Simulation summary

[r2SCAN-D4//ωB97X-D3(BJ)] gas-phase dissociative electron attachment e⁻ + BF3(OMe2) → BF2(OMe2) + F⁻ (remark: not checked against measurements): 0 K thermochemical threshold energy = 3.93 eV
[PBE0-D3(BJ)//ωB97X-D3(BJ)] gas-phase dissociative ionization e⁻ + SiF3(OiPr) → SiF3 + OiPr⁺ (rearranged) + 2 e⁻ (remark: not checked against measurements): 0 K thermochemical threshold energy = 10.84 eV